According to HSE06 on r2SCAN+rVV10 geometries, a freestanding HfO₂ membrane with (011) faces and 8 cation layers, derived from the monoclinic P21/c polymorph (with 1 × (O replaced by NH) on each face per 37 Å² cell) (remark: this method missed its lab check; sensitive to the arrangement of H; the k-mesh can miss a band edge) has an IE from the bulk valence band edge (two-face mean) of 7.05 eV.